With RPBE//rev-vdW-DF2, we obtain for HCO on Ru(0001) with 1.3 cod nm⁻² preadsorbed (1.59 nm² cell, cod: 1,5-cyclooctadiene) (remark: the same calculation in rev-vdW-DF2 missed its lab check on clean surfaces; an adsorbed state may be short-lived; the clean surface's cell may differ in width) a change in adsorption energy from the clean surface (positive if weaker) of 0.05 eV. Calculations on SiHCl3 on Ni/Si-terminated NiSi(111) with preadsorbed acac (1.9 nm⁻²) (1.54 nm² cell, acac: acetylacetonate) with optB88-vdW//rev-vdW-DF2 (remark: the same calculation in rev-vdW-DF2 missed its lab check on clean surfaces; the clean surface's cell may differ in width) yield a change in adsorption energy from the clean surface (positive if weaker) of -0.15 eV. With optB88-vdW//rev-vdW-DF2, we obtain for adsorbed RhCl3 on Rh(111) with preadsorbed Cl at 6.0 atoms/nm² (1.01 nm² surface supercell) (remark: the same calculation in rev-vdW-DF2 missed its lab check on clean surfaces; an adsorbed state may be short-lived; it may split as it lands) a change in adsorption energy from the clean surface (positive if weaker) of 1.96 eV. Calculations on adsorbed MoOF4 on Mo(110) with preadsorbed F at 10.7 atoms/nm² (1.12 nm² surface supercell) with RPBE//rev-vdW-DF2 (remark: the same calculation in rev-vdW-DF2 missed its lab check on clean surfaces; the layer rearranges into a higher form than its reference, and a lower one may exist; an adsorbed state may be short-lived; it may split as it lands; the layer has a lower arrangement that the search missed) yield a change in adsorption energy from the clean surface (positive if weaker) of 1.47 eV. Calculations on CH2CCH2 adsorbed on Ir(111) already carrying 6.2 CH3C adsorbates per square nanometre (1.61 nm² surface supercell) with r²SCAN+rVV10//rev-vdW-DF2 (remark: the same calculation in rev-vdW-DF2 missed its lab check on clean surfaces; the clean surface's cell may differ in width) yield a change in adsorption energy from the clean surface (positive if weaker) of 0.90 eV. With optB88-vdW//rev-vdW-DF2, we obtain for SiCl adsorbed on the O-precovered (10.2 nm⁻²), Co/Si-terminated CoSi(100) surface (1.17 nm² surface supercell) (remark: the same calculation in rev-vdW-DF2 missed its lab check on clean surfaces; the surface itself rearranges; the layer rearranges into a lower form than its reference; an adsorbed state may be short-lived; may include a further rebuilding of the surface) a change in adsorption energy from the clean surface (positive if weaker) of -0.16 eV.